Calculations on V2Se [P4/nmm] (+2.4% uniaxial strain along [001]) with rev-vdW-DF2 yield a density of states within about 0.2 eV of the Fermi level of 0.861 states/eV per atom, an energy relative to the unstrained cell of 1.775 meV/atom and a uniaxial stress, positive in tension of 1.399 GPa.